Calculated properties

formula, system, method, remark, result
amorphous In-Ga-Zn oxide (In:Ga:Zn = 1:4:1), "O atom (bonded to 3 Ga; 2.73 Å from the defect) at an O vacancy with one H 3.1 Å away (charge -1; as H on metal; the missing O was bonded to 3 Ga; the metals nearest to the vacant site are Ga at 1.6 Å, Ga at 2.3 Å, Ga at 2.6 Å, Ga at 3.0 Å and Zn at 3.2 Å)", HSE06 on r2SCAN geometries, "such values missed their lab check; a learned potential made the glass; it may ionize in a larger cell; metals trap two of the electrons, and in HSE06 such forms are almost never as stable as charge +1; includes a lasting rearrangement of the glass", electric quadrupole coupling constant C_Q of the O-17 nucleus 5.74 MHz
a-Ga-Zn-O (cation ratio Ga:Zn = 2:1), "O atom (bonded to 3 Ga; 2.60 Å from the defect) at interstitial H (charge -1; as H on metal; nearest metals Ga at 1.6 Å, Ga at 2.5 Å, Zn at 2.6 Å, Ga at 2.9 Å and Ga at 3.1 Å)", r2SCAN, such values missed their lab check; a learned potential made the glass; usually not the lowest form at this charge, electric quadrupole coupling constant C_Q of the O-17 nucleus 4.49 MHz; quadrupole asymmetry parameter η 0.21
amorphous In-Ga oxide (In:Ga = 1:2), "O atom (bonded to 2 In and 2 Ga; to 1 In and 2 Ga without the defect; 3.80 Å from the defect) at interstitial H (charge -1; as a hydroxyl; nearest metals Ga at 2.5 Å, Ga at 2.6 Å, In at 2.6 Å, Ga at 2.8 Å and In at 2.8 Å)", LAK on r2SCAN geometries, "such values missed their lab check; a learned potential made the glass; metals trap two of the electrons, and in HSE06 such forms are almost never as stable as charge +1; includes a lasting rearrangement of the glass", electric quadrupole coupling constant C_Q of the O-17 nucleus -2.52 MHz
amorphous Ga2O3 (a-Ga2O3), "O atom (bonded to 3 Ga; 3.83 Å from the defect) at interstitial H (charge -1; as H on metal; nearest metals Ga at 1.6 Å, Ga at 1.8 Å, Ga at 3.3 Å, Ga at 3.3 Å and Ga at 3.4 Å)", HSE06 on r2SCAN geometries, such values missed their lab check; a learned potential made the glass; usually not the lowest form at this charge, electric quadrupole coupling constant C_Q of the O-17 nucleus 4.67 MHz
a-In-Ga-O (cation ratio In:Ga = 2:1), "O atom (bonded to 2 In and 2 Ga; 2.90 Å from the defect) at an O vacancy holding one H (charge -1; as H on metal; the missing O was bonded to 1 In and 2 Ga; nearest metals Ga at 1.7 Å, Ga at 1.9 Å, In at 1.9 Å, In at 3.2 Å and In at 3.3 Å)", LAK on r2SCAN geometries, "such values missed their lab check; a learned potential made the glass; it may ionize in a larger cell; metals trap two of the electrons, and in HSE06 such forms are almost never as stable as charge +1", electric quadrupole coupling constant C_Q of the O-17 nucleus -2.36 MHz
"In-Ga-Zn oxide (amorphous, 1:3:6 metal atomic ratio)", "O atom (bonded to 2 Ga and 1 Zn; 1.87 Å from the defect) at an O vacancy holding two H (charge +2; as one H on metal and a hydroxyl; the missing O was bonded to 1 Ga and 3 Zn; nearest metals Ga at 1.6 Å, Zn at 2.1 Å, Zn at 2.1 Å, Zn at 2.6 Å and In at 3.4 Å)", LAK on r2SCAN geometries, such values missed their lab check; a learned potential made the glass, electric quadrupole coupling constant C_Q of the O-17 nucleus 3.51 MHz
amorphous InGaZnO4 of low density (5.53 g/cm³), "O atom (bonded to 2 Ga and 2 Zn; 3.04 Å from the defect) at interstitial H (charge +1; as a hydroxyl; nearest metals Zn at 2.4 Å, Ga at 2.7 Å, Zn at 2.8 Å, Ga at 2.8 Å and Zn at 2.9 Å)", r2SCAN, such values missed their lab check; a learned potential made the glass, electric quadrupole coupling constant C_Q of the O-17 nucleus -4.12 MHz; quadrupole asymmetry parameter η 0.71
amorphous In-Ga oxide (In:Ga = 1:5), "O atom (of a hydroxyl; neighbours Ga at 2.02 Å (which has 5 O), In at 2.11 Å (5 O); H at 0.979 Å; 0.98 Å from the defect) at interstitial H (charge -1; as a hydroxyl; nearest metals Ga at 2.4 Å, Ga at 2.5 Å, In at 2.6 Å, Ga at 3.0 Å and Ga at 3.1 Å)", HSE06 on r2SCAN geometries, "such values missed their lab check; a learned potential made the glass; metals trap two of the electrons, and in HSE06 such forms are almost never as stable as charge +1", electric quadrupole coupling constant C_Q of the O-17 nucleus 6.51 MHz; quadrupole asymmetry parameter η 0.58
"In-Ga-Zn oxide (amorphous, 1:1:2 metal atomic ratio)", "O atom (bonded to 1 In, 1 Ga and 1 Zn; 3.13 Å from the defect) at interstitial H (charge -1; as H on metal; nearest metals Zn at 1.7 Å, In at 2.0 Å, In at 2.8 Å, Zn at 3.1 Å and Ga at 3.4 Å)", r2SCAN, such values missed their lab check; a learned potential made the glass; usually not the lowest form at this charge, electric quadrupole coupling constant C_Q of the O-17 nucleus 5.27 MHz; quadrupole asymmetry parameter η 0.76
amorphous Ga-Zn oxide (Ga:Zn = 5:1), "O atom (bonded to 2 Ga and 1 Zn; 3.43 Å from the defect) at interstitial H (charge -1; as a hydroxyl; nearest metals Ga at 2.2 Å, Zn at 2.5 Å, Ga at 2.5 Å, Ga at 2.7 Å and Ga at 3.1 Å)", r2SCAN, such values missed their lab check; a learned potential made the glass; metals trap two of the electrons; includes a lasting rearrangement of the glass, electric quadrupole coupling constant C_Q of the O-17 nucleus 5.38 MHz; quadrupole asymmetry parameter η 0.35
a-Ga-Zn-O (cation ratio Ga:Zn = 1:2), "O atom (bonded to 2 Ga and 2 Zn; 4.00 Å from the defect) at an O vacancy holding one H (charge +1; as H on metal; the missing O was bonded to 1 Ga and 2 Zn; nearest metals Ga at 1.7 Å, Zn at 2.0 Å, Zn at 2.1 Å, Ga at 3.0 Å and Zn at 3.4 Å)", HSE06 on r2SCAN geometries, such values missed their lab check; a learned potential made the glass, electric quadrupole coupling constant C_Q of the O-17 nucleus 3.89 MHz
"In-Ga-Zn oxide (amorphous, 3:2:1 metal atomic ratio)", "O atom (bonded to 3 In and 1 Ga; 3.96 Å from the defect) at an O vacancy holding one H (charge +1; as H on metal; the missing O was bonded to 1 In, 1 Ga and 1 Zn; nearest metals Ga at 1.7 Å, In at 2.0 Å, Zn at 3.2 Å, Ga at 3.2 Å and In at 3.7 Å)", r2SCAN, such values missed their lab check; a learned potential made the glass; includes a lasting rearrangement of the glass, electric quadrupole coupling constant C_Q of the O-17 nucleus 2.14 MHz; quadrupole asymmetry parameter η 0.50
"In-Ga-Zn oxide (amorphous, 2:3:1 metal atomic ratio)", "O atom (bonded to 1 In and 2 Ga; 2.32 Å from the defect) at an O vacancy holding one H (charge -1; as H on metal; the missing O was bonded to 1 In, 2 Ga and 1 Zn; nearest metals Zn at 1.6 Å, Ga at 2.0 Å, Ga at 2.1 Å, In at 2.5 Å and Ga at 2.9 Å)", HSE06 on r2SCAN geometries, "such values missed their lab check; a learned potential made the glass; it may ionize in a larger cell; metals trap two of the electrons, and in HSE06 such forms are almost never as stable as charge +1", electric quadrupole coupling constant C_Q of the O-17 nucleus 6.52 MHz
amorphous In-Ga-Zn oxide (In:Ga:Zn = 3:1:2), "O atom (bonded to 1 In, 1 Ga and 2 Zn; 3.51 Å from the defect) at interstitial H (charge -1; as a hydroxyl; nearest metals Ga at 2.4 Å, Ga at 2.5 Å, In at 2.6 Å, In at 2.7 Å and Zn at 3.2 Å)", r2SCAN, "such values missed their lab check; a learned potential made the glass; it may ionize in a larger cell; metals trap two of the electrons, and in HSE06 such forms are almost never as stable as charge +1", electric quadrupole coupling constant C_Q of the O-17 nucleus 1.70 MHz; quadrupole asymmetry parameter η 0.07
a-Ga-Zn-O (cation ratio Ga:Zn = 1:5), "O atom (bonded to 1 Ga and 3 Zn; 2.76 Å from the defect) at interstitial H (charge -1; as a hydroxyl; nearest metals Zn at 2.3 Å, Zn at 2.3 Å, Zn at 2.4 Å, Zn at 2.6 Å and Zn at 2.9 Å)", r2SCAN, "such values missed their lab check; a learned potential made the glass; it may ionize in a larger cell; metals trap two of the electrons, and in HSE06 such forms are almost never as stable as charge +1; includes a lasting rearrangement of the glass", electric quadrupole coupling constant C_Q of the O-17 nucleus -3.40 MHz; quadrupole asymmetry parameter η 0.29
"In-Ga-Zn oxide (amorphous, 1:2:1 metal atomic ratio)", "O atom (bonded to 1 In, 1 Ga and 1 Zn; 3.14 Å from the defect) at interstitial H (charge -1; as a hydroxyl; nearest metals Ga at 2.4 Å, Ga at 2.5 Å, In at 3.1 Å, Ga at 3.3 Å and Ga at 3.3 Å)", LAK on r2SCAN geometries, "such values missed their lab check; a learned potential made the glass; metals trap two of the electrons, and in HSE06 such forms are almost never as stable as charge +1; includes a lasting rearrangement of the glass", electric quadrupole coupling constant C_Q of the O-17 nucleus 5.07 MHz
a-In-Zn-O (cation ratio In:Zn = 1:3), "O atom (of a hydroxyl; neighbours Zn at 1.92 Å (which has 4 O), Zn at 2.13 Å (4 O); H at 0.967 Å; 0.97 Å from the defect) at interstitial H (charge -1; as a hydroxyl; nearest metals Zn at 2.5 Å, Zn at 2.6 Å, Zn at 2.7 Å, Zn at 2.7 Å and In at 2.9 Å)", HSE06 on r2SCAN geometries, "such values missed their lab check; a learned potential made the glass; it may ionize in a larger cell; metals trap two of the electrons, and in HSE06 such forms are almost never as stable as charge +1; includes a lasting rearrangement of the glass", electric quadrupole coupling constant C_Q of the O-17 nucleus -6.51 MHz; quadrupole asymmetry parameter η 0.82
a-In-Ga-O (cation ratio In:Ga = 3:1), "O atom (bonded to 3 In and 1 Ga; 3.56 Å from the defect) at an O vacancy holding one H (charge +1; as H on metal; the missing O was bonded to 3 In and 1 Ga; nearest metals Ga at 1.8 Å, In at 2.2 Å, In at 2.3 Å, In at 2.8 Å and Ga at 3.4 Å)", HSE06 on r2SCAN geometries, such values missed their lab check; a learned potential made the glass, electric quadrupole coupling constant C_Q of the O-17 nucleus 2.65 MHz
"In-Ga-Zn oxide (amorphous, 5:1:6 metal atomic ratio)", "O atom (bonded to 2 In and 1 Zn; 3.83 Å from the defect) at interstitial H (charge +1; as a hydroxyl; nearest metals In at 2.5 Å, In at 2.6 Å, In at 2.7 Å, Ga at 2.7 Å and Zn at 3.0 Å)", LAK on r2SCAN geometries, such values missed their lab check; a learned potential made the glass, electric quadrupole coupling constant C_Q of the O-17 nucleus 3.12 MHz
"In-Ga-Zn oxide (amorphous, 2:1:3 metal atomic ratio)", "O atom (bonded to 1 In and 3 Zn; 2.62 Å from the defect) at an O vacancy holding two H (charge +2; as one H on metal and a hydroxyl; the missing O was bonded to 3 In and 1 Zn; nearest metals In at 2.1 Å, In at 2.1 Å, Zn at 2.5 Å, In at 2.6 Å and Zn at 3.2 Å)", LAK on r2SCAN geometries, such values missed their lab check; a learned potential made the glass, electric quadrupole coupling constant C_Q of the O-17 nucleus 2.51 MHz
"In-Ga-Zn oxide (amorphous, 10:1:1 metal atomic ratio)", "O atom (bonded to 2 In and 1 Ga at 1.87 to 2.51 Å), no defects, quench #6", r2SCAN, such values missed their lab check; a learned potential made the glass, electric quadrupole coupling constant C_Q of the O-17 nucleus 4.17 MHz; quadrupole asymmetry parameter η 0.78
amorphous In-Zn oxide (In:Zn = 2:1), "O atom (bonded to 4 In; 3.15 Å from the defect) at an O vacancy (charge 0; the missing O was bonded to 3 In; nearest metals In at 1.7 Å, In at 2.1 Å, In at 3.4 Å, In at 3.6 Å and In at 3.8 Å)", LAK on r2SCAN geometries, such values missed their lab check; a learned potential made the glass; it may ionize in a larger cell, electric quadrupole coupling constant C_Q of the O-17 nucleus 2.99 MHz
amorphous In-Ga oxide (In:Ga = 1:1), "O atom (neighbours Ga at 1.82 Å (which has 4 O), Ga at 2.00 Å (4 O), In at 2.16 Å (6 O), In at 2.31 Å (6 O); 2.33 Å from the defect) at an O vacancy holding one H (charge +1; as H on metal; the missing O was bonded to 1 In and 2 Ga; nearest metals Ga at 1.9 Å, In at 2.2 Å, Ga at 2.4 Å, Ga at 2.9 Å and Ga at 3.5 Å)", HSE06 on r2SCAN geometries, such values missed their lab check; a learned potential made the glass, electric quadrupole coupling constant C_Q of the O-17 nucleus -3.47 MHz; quadrupole asymmetry parameter η 0.13
amorphous In-Ga-Zn oxide (In:Ga:Zn = 4:1:1), "O atom (bonded to 2 In, 1 Ga and 1 Zn; 3.98 Å from the defect) at an O vacancy holding one H (charge -1; as H on metal; the missing O was bonded to 4 In; nearest metals In at 1.8 Å, In at 2.1 Å, In at 2.5 Å, In at 2.5 Å and Ga at 3.4 Å)", r2SCAN, "such values missed their lab check; a learned potential made the glass; it may ionize in a larger cell; metals trap two of the electrons, and in HSE06 such forms are almost never as stable as charge +1", electric quadrupole coupling constant C_Q of the O-17 nucleus 3.44 MHz; quadrupole asymmetry parameter η 0.46
a-Ga-Zn-O (cation ratio Ga:Zn = 1:1), "O atom (bonded to 2 Ga and 1 Zn; 3.24 Å from the defect) at interstitial H (charge +1; as a hydroxyl; nearest metals Ga at 2.4 Å, Zn at 2.6 Å, Zn at 2.6 Å, Ga at 2.6 Å and Zn at 2.7 Å)", r2SCAN, such values missed their lab check; a learned potential made the glass, electric quadrupole coupling constant C_Q of the O-17 nucleus 5.38 MHz; quadrupole asymmetry parameter η 0.38
amorphous In2O3 (a-In2O3), "O atom (bonded to 4 In; to 3 In without the defect; 2.64 Å from the defect) at interstitial H (charge -1; as H on metal; nearest metals In at 2.0 Å, In at 2.1 Å, In at 2.4 Å, In at 2.8 Å and In at 3.3 Å)", LAK on r2SCAN geometries, "such values missed their lab check; a learned potential made the glass; usually not the lowest form at this charge; the sign means little, as η is near 1", electric quadrupole coupling constant C_Q of the O-17 nucleus -2.98 MHz
a-In-Zn-O (cation ratio In:Zn = 1:2), "O atom (neighbours In at 2.06 Å (which has 3 O), In at 2.19 Å (6 O), In at 2.20 Å (6 O); 1.71 Å from the defect) at an O vacancy with two H 4.1 and 4.2 Å away (charge 0; as two H on metals; the missing O was bonded to 4 In; the metals nearest to the vacant site are In at 2.3 Å, In at 2.6 Å, In at 2.6 Å, In at 2.8 Å and Zn at 3.0 Å)", r2SCAN, such values missed their lab check; a learned potential made the glass, electric quadrupole coupling constant C_Q of the O-17 nucleus 4.46 MHz; quadrupole asymmetry parameter η 0.69
a-In-Zn-O (cation ratio In:Zn = 1:5), "O atom (bonded to 4 Zn; 2.62 Å from the defect) at interstitial H (charge -1; as H on metal; nearest metals Zn at 1.6 Å, In at 1.9 Å, Zn at 2.2 Å, Zn at 3.1 Å and In at 3.2 Å)", HSE06 on r2SCAN geometries, "such values missed their lab check; a learned potential made the glass; usually not the lowest form at this charge; includes a lasting rearrangement of the glass; the sign means little, as η is near 1", electric quadrupole coupling constant C_Q of the O-17 nucleus -2.43 MHz